Calculated properties

Formula; Symmetry; Case; Method; Remark; Result
ZnSe; F-43m, No. 216; Frank partial bounding an extrinsic stacking fault, partial with b = 1/3⟨111⟩ bounding a (111) stacking fault, ξ ∥ ⟨110⟩, lowest-energy core of those found, dipole supercell with cores 20 Å apart; dielectric-dependent r²SCAN hybrid on r²SCAN geometries; the same calculation in HSE06 missed its lab check; "HOMO position above bulk E_v, both cores considered, bulk bandgap 2.83 eV 0.63 eV; LUMO energy above the bulk valence-band edge, both cores considered, with a bulk bandgap of 2.83 eV 2.59 eV"
InAs; F-43m, No. 216; undissociated 60° dislocation, Burgers vector 1/2⟨110⟩, line along ⟨110⟩, glide plane (111), core structure: glide set, with a 5/7 ring and a single period, dipole array with cores 21 Å apart; HSE06 on r²SCAN geometries; "this method missed its lab check; the cell has little or no gap, so it may not be converged"; "HOMO position above bulk E_v, both cores considered, bulk bandgap 0.36 eV 0.18 eV; LUMO energy above the bulk valence-band edge, both cores considered, with a bulk bandgap of 0.36 eV 0.39 eV"
AlAs; F-43m; perfect screw dislocation, Burgers vector 1/2⟨110⟩, line along ⟨110⟩, core structure: glide set, reconstructed with a double period, dipole array with cores 20 Å apart; r²SCAN; the same calculation in HSE06 missed its lab check; "E_HOMO − E_VBM(bulk), with bulk E_g = 1.81 eV 0.23 eV; energy of the lowest empty state with respect to the top of the bulk valence band, at a bulk energy gap of 1.81 eV 1.44 eV"
ZnO; P63mc, No. 186; 1/6⟨20-23⟩ partial dislocation, b = 1/6⟨2-203⟩, ξ = ⟨11-20⟩, SF plane (0001), best core geometry from the search, dipole configuration under periodic boundary conditions, core spacing 13 Å; HSE06 on r²SCAN geometries; this method missed its lab check; "HOMO position above bulk E_v, both cores considered, bulk bandgap 2.54 eV 1.01 eV; LUMO energy above the bulk valence-band edge, both cores considered, with a bulk bandgap of 2.54 eV 2.27 eV"